First-principles data

With SevenNet-0 (machine-learned potential), we obtain for a neutral Cu vacancy (11-fold site) in CaCu8As4 [I4/m] (26-atom cell, from the pure elements) a defect formation energy of 0.30 eV. With HSE06, we obtain for a Ga2GeBi(110) slab [I-42d] (10.6 Å film) a work function of 4.52 eV. With PET-OMat-S+D3(BJ) (machine-learned potential), we obtain for Rb2KRhCl6 [P-3m1] an elastic constant C44 of 4.07 GPa, a Poisson's ratio (Hill average) of 0.235, a longitudinal speed of sound in a polycrystal of 2.635 km/s, a transverse speed of sound in a polycrystal of 1.551 km/s and an elastic Debye temperature of 161.3 K. Calculations on Cu2P [P4/nmm] with r2SCAN yield a lattice constant a of 3.666 Å, a lattice constant c of 5.711 Å, a density of 6.840 g/cm³, a mean distance to the nearest neighbour of 2.320 Å and a shortest distance between two atoms of 2.278 Å. Experimentally, Cu2P (phase not stated) has a density of 6.4 g/cm³. Calculations on Tc replacing Mn in a sheet of Mn2NiO8 (1 in 6) with r2SCAN yield a substitution energy of -1.55 eV. With PBEsol, we obtain for Sc replacing Ti in TiVMo2O6 [R3] (1 in 4) (remark: doubtful) a density of states within about 0.4 eV of the Fermi level of 0.514 states/eV per atom, a spin polarisation near the Fermi level of -7.00 %, a net spin moment of the cell of 4.264 μB and a largest spin moment on one atom of 1.061 μB. With vdW-DF-cx, we obtain for neutral antisite Sn on the Ge sublattice (site 2 of 7) in Sn6Ge7Si3 [Pm] (32-atom cell, from the pure elements) (remark: doubtful: it includes the strain energy of another functional's geometry) a defect formation energy of 0.06 eV. With r2SCAN, we obtain for Ca2Pd3Si [R-3m] an energy of formation of -0.83 eV/atom. With PBEsol, we obtain for BaAuSn [Imm2] an energy of formation of -0.76 eV/atom. With HSE06, we obtain for neutral Li at an interstitial site in Mg2Ge3O8 [P63mc] (26-atom cell) a calculated widest gap near the Fermi level of 4.254 eV and a calculated gap between filled and empty levels of 0.000 eV. Calculations on a MgPb2SSe2(100) slab [Imm2] (10.2 Å film) with HSE06 yield a calculated band gap of 0.65 eV. With PBEsol, we obtain for a (001) thin film of GeO2 (germanium oxide) (about 10 Å thick, with Te for the outermost O) a calculated band gap of 0.00 eV. Calculations on YSi3 [I4/mmm] with vdW-DF-cx yield a density of states within about 0.4 eV of the Fermi level of 0.371 states/eV per atom. Calculations on Mg2HgTe3 [Cc] with PBEsol yield an energy of formation of -0.58 eV/atom. With PBEsol, we obtain for RbKGe2H6 [Pm] a bulk modulus of 13 GPa. With PBEsol, we obtain for Gd replacing Zr in Ruddlesden-Popper Ba2ZrO4 (1 in 5) a net spin moment of the cell of 6 μB and a largest spin moment on one atom of 6.499 μB.